Calculated properties

With DD-PBE0 on HSE06 geometries, we obtain for Ir on Zn's site in wurtzite ZnO (P63mc) (charge +1, spin 1, about Cs symmetry, nucleus: Zn with 4 O at 1.96 to 1.97 Å, 3.43 Å from the atom with the most spin, mean of 2 alike) a ⁶⁷Zn quadrupolar coupling constant CQ of 3.82 MHz and a Voronoi spin population of the atom of 0.008 electrons.